crystal  symmetry  system  lab value  method  remark  result
LiCuIn2Te4  I-4  -  -  HSE06+D3  -  net moment 0.00 μB/atom
TaMn₂Se₆  #12  -  -  r2SCAN+rVV10  -  net moment 0.76 μB/atom
magnesium (Mg)  #194  nonmagnetic calculation  -  r2SCAN  -  volume 23.5 Å³/atom
Ti₄LiN₅  #12  -  -  r2SCAN  -  density 4.78 g/cm³; energy above competing phases 8 meV/atom; cohesive energy 6.21 eV/atom; states at Fermi level 0.29 per eV per atom
MnFe2Ge3  Cmmm  neutral Mn vacancy, Mn-rich  -  r2SCAN  -  defect formation energy 1.03 eV
ordered W₀.₄Mo₀.₆  #139  -  -  RPBE  -  adsorption energy of O by RPBE -1.53 eV; adsorption energy of N by RPBE -1.72 eV; adsorption energy of N less that of O by RPBE -0.187 eV
CuSiO3  Pmma  -  -  r2SCAN  -  net moment 0.00 μB/atom
Ca2MgIrO6  P21/c  -  -  r2SCAN  -  net moment 0.00 μB/atom
CdY₄S₂ (023) surface  #63  -  -  PBEsol  -  surface energy 1.06 J/m2
Au2ZrGa  Fm-3m  -  -  r2SCAN  -  density 12.71 g/cm³; energy above competing phases 89 meV/atom; states at Fermi level 0.30 per eV per atom
Zn₃Ni₂Ge  #227  -  density 7.96 g/cm³ (Ni2SiZn3 type, X-ray density, X-ray diffraction)  r2SCAN  -  density 8.24 g/cm³; energy above competing phases 13 meV/atom; cohesive energy 3.15 eV/atom; states at Fermi level 0.32 per eV per atom
Mn₄MgSr₇Sb₄O₂₄  #1  -  -  r2SCAN  -  bulk modulus 137 GPa
zircon erbium orthovanadate  -  -  -  r2SCAN  -  shear modulus 57 GPa; Young's modulus 151 GPa
Mg2Rh3Si  R-3m  -  -  r2SCAN  -  net moment 0.00 μB/atom
Pd5AuTe  P4/mmm  (001) surface  -  r2SCAN  -  adsorption energy of H by r2SCAN -0.48 eV; adsorption energy of CO by r2SCAN -1.723 eV; adsorption energy of H less that of CO by r2SCAN 1.25 eV
nitrosyl fluoride (NOF)  #19  start: HSE06  -  G₀W₀@HSE06  -  least direct gap by G0W0 from HSE06 8.49 eV; excess of the least direct gap over the band gap by G0W0 from HSE06 0.27 eV
M'-lutetium tantalate (010) surface  #13  -  -  r2SCAN+U  -  ionization energy 7.98 eV
Zn₄Mg₇CaO₁₂  #156  -  -  r2SCANh  -  density 4.71 g/cm³; energy above competing phases 71 meV/atom
MnCeSi (001) surface  #129  -  -  r2SCAN  on (001), next to Ce  energy of NH3's fragments side by side in r2SCAN -1.76 eV
Cr₂Ta₂C₃  #12  -  -  r2SCAN  -  volume 11.1 Å³/atom
fluorite-type Sn₂Pt (111) surface  -  -  -  r2SCAN  -  work function 4.27 eV
ThGe  Fm-3m  -  -  r2SCAN+rVV10  -  energy of formation -0.90 eV/atom
Mn₂NiS₄  #227  -  -  r2SCAN  -  density 4.16 g/cm³; energy above competing phases 4 meV/atom; cohesive energy 4.08 eV/atom; states at Fermi level 0.37 per eV per atom
epsilon1-copper germanide  -  -  -  r2SCAN  -  volume 12.4 Å³/atom
ScGdO₂  #166  -  -  r2SCAN  -  bulk modulus 120 GPa
Zr2TiN3  Immm  -  -  r2SCAN  -  shear modulus 161 GPa; Young's modulus 402 GPa
Au₄Pd₄Mg  #139  -  -  r2SCAN  -  energy of formation -0.30 eV/atom
ZnPtGe (111) surface  #216  -  -  r2SCAN  -  adsorption energy of whole O2 in r2SCAN -0.71 eV
Co₂ZrSi₂  #139  -  -  r2SCAN  -  energy of formation -0.74 eV/atom
Bi₂Ba₃TeO₉  #165  -  -  HSE06  -  theoretical band gap 3.12 eV
Pt₄Y₃Ge₆ (001) surface  #11  -  -  r2SCAN  on (001), with the saddle 0.03 eV below the gas  barrier to splitting gaseous H2 in r2SCAN 0 eV
Zn₅Pr₆  #71  -  -  r2SCAN  -  energy of formation -0.25 eV/atom